Task: estimate the rev-vdW-DF2 result for CH2CH2OH adsorbed on the (111) face of rhodium after preadsorption of 1.9 C5H4CH3 groups per nm² (1.57 nm² of surface per periodic cell).
Answer: minimum adsorbate–surface C–Rh distance 2.09 Å, minimum adsorbate–surface O–Rh distance 2.30 Å, longest intra-adsorbate C-H bond length 1.11 Å, r(C–C) within the adsorbate 1.51 Å, length of the C–O bond in the adsorbed state 1.46 Å and length of the O–H bond in the adsorbed state 0.98 Å